ordered ZnSe0.4Te0.6 (I-4m2, no. 119)
functional: PET-OMAD-S (machine-learned potential)
elastic constant C44: 33.43 GPa
Poisson's ratio (Voigt–Reuss–Hill average): 0.299
speed of sound (longitudinal, polycrystalline): 3.948 km s⁻¹
transverse sound velocity vt of the polycrystalline aggregate: 2.113 km s⁻¹
Debye temperature from elastic constants: 238.1 K

MoHfS3Te (P3m1, no. 156), at p = 3 GPa
functional: r²SCAN+D3(BJ)
relative volume variation: -5.950 %

Ni6SiAs (P4/mmm)
functional: PET-OMat-S (machine-learned potential)
bulk modulus: 203 GPa

InCu2BSe4 (I-4, no. 82)
functional: Hartree-Fock
V/N: 23 Å³ per atom

InRb2CsI6 (R3, no. 146)
functional: DD-RSH-CAM
calculated lowest direct bandgap: 4.372 eV

LiZnAs (Cmc21)
functional: AFQMC
E_coh: 2.496 eV atom⁻¹

GaZnHf2 (Fm-3m, no. 225)
functional: DFT-r2SCAN
V/N: 18 Å³ per atom

LiScO2 (P63/mmc, no. 194)
functional: DFT-PBEsol
directionally averaged hole effective mass (harmonic mean): 1.121 m_0

RuMg2H6 (Fm-3m, no. 225)
functional: DFT-r2SCAN
lowest zone-centre optic mode frequency (negative when imaginary): -214.3 cm^-1
mean clamped-ion dielectric constant: 4.814
long-wavelength index of refraction (isotropic average): 2.194
birefringence Δn (ne − no): 0.000

HgK2SiS3Se (Cm, no. 8)
functional: DFT-r2SCAN
lowest zone-centre optic mode frequency (negative when imaginary): 43.47 cm^-1
mean clamped-ion dielectric constant: 4.839
long-wavelength index of refraction (isotropic average): 2.200

Y2CN2O2 (P63/mmc, no. 194)
functional: revTPSS
remark: doubtful: it includes the strain energy of another functional's geometry
formation enthalpy: -2.2 eV atom⁻¹

KClF6 (R-3, no. 148)
functional: RS-DDH
calculated Eg: 6.3 eV

AgLaSb (P63/mmc, no. 194)
functional: DFT-PBEsol
electronic DOS in a window of about ±0.2 eV centered on the Fermi energy: 0.767 states/eV per atom
polarization-averaged intraband plasma energy: 2.982 eV
basal-plane Drude plasma energy ħω_p: 2.677 eV
Drude ħω_p (c-axis component): 3.513 eV
bulk resistivity × MFP, directional mean: 19.48 10⁻¹⁶ Ω m²
product of resistivity and electron mean free path in the ab plane: 27.52 10⁻¹⁶ Ω m²

In4NPAs2 (R3m, no. 160)
functional: HISS
calculated Eg: 0.0 eV

Rb2TeSOF4 (Cm)
functional: DFT-HSE06
calculated lowest direct bandgap: 3.517 eV

PbBrI (P21/m), -2% biaxial strain in the (100) plane
functional: r²SCAN+rVV10
V/N: 39 Å³ per atom